Calculated properties

At the r2SCAN+rVV10 level, V_O + N near the interface of amorphous Al₂O₃ on single-layer MoS₂ (1.5 Å deep in a-Al₂O₃, measured from interface 1) (remark: one site in one model; the glass itself may hold the carrier; includes a wider rearrangement of the stack; its depth differs with its charge; the same calculation in HSE06 missed its lab check) shows a trap energy above the valence band of 1L MoS₂, +1/0 transition of 0.80 eV.
At the TASK level, the S_O substitutional defect near the interface of amorphous HfO₂ on 1L MoS₂ (3-coordinated site (all Hf) in amorphous HfO₂, 5.5 Å away from interface 2) (remark: one site in one model; a metastable level in HSE06; not converged with the cell's size; its depth differs with its charge; the same calculation in HSE06 missed its lab check) shows a trap energy above the valence band of 1L MoS₂, +4/+3 transition of 1.59 eV and a trap energy above the valence band of 1L MoS₂, +3/+2 transition of 0.46 eV.